According to PBEsol, a (11-20)-oriented surface of HfTiC [R3m] (6.3 Å film) has a surface energy of 3.02 J/m². According to revPBE, the (11-20) surface of BaCd2SbBi [P3m1] (4.9 Å film) (remark: doubtful: it includes the strain energy of another functional's geometry) has a surface energy of 0.32 J/m². As measured, TiO2 (rutile, P42/mnm) has a mean surface energy of 2.2 J/m² (anhydrous surface). According to Buckingham (force field), a (10-11)-oriented surface of TiO2 [P3_221] (3.9 Å film) has a surface energy of 0.64 J/m². According to MACE-MPA-0 (machine-learned potential), a (100)-oriented surface of Mn2AlSb [P2_1] (14.8 Å film) has a surface energy of 0.82 J/m². According to r2SCAN, a (11-20)-oriented surface of PtSeTe [P3m1] (3.9 Å film) (remark: doubtful: it includes the strain energy of another functional's geometry) has a surface energy of 0.53 J/m². According to MACE-MPA-0 (machine-learned potential), the (111) surface of L12 MnPt3 [Pm-3m] (6.7 Å film) has a surface energy of 1.64 J/m². At the PBE level, a (110)-oriented surface of MnCo2Pd [P4mm] (5.8 Å film) shows a surface energy of 1.84 J/m². According to PET-OMAD-S+D3(BJ) (machine-learned potential), a (11-20)-oriented surface of ilmenite CdSnO3 [R-3] (8.2 Å film) has a surface energy of 1.47 J/m². At the r2SCAN+rVV10 level, a (001)-oriented surface of RuRhO4 [P2_1/c] (10.3 Å film) (remark: doubtful: it includes the strain energy of another functional's geometry) shows a surface energy of 1.85 J/m². According to r2SCAN, a (11-20)-oriented surface of AgAuIn2O4 [P-6m2] (8.2 Å film) (remark: doubtful: it includes the strain energy of another functional's geometry) has a surface energy of 1.04 J/m². At the LDA level, a (110)-oriented surface of zinc blende CdS (18.8 Å film) (remark: doubtful: it includes the strain energy of another functional's geometry) shows a surface energy of 0.51 J/m². According to WC, a (001)-oriented surface of CoAl2 [I4/mmm] (12.4 Å film) (remark: doubtful: it includes the strain energy of another functional's geometry) has a surface energy of 1.77 J/m².